First-principles data

Sb4In2Se3S5Cl2 (space group No. 1) / PBEsol / mixing energy relative to Sb2InSe4Cl and Sb2InS4Cl in the C2/m structure 8.070 meV per atom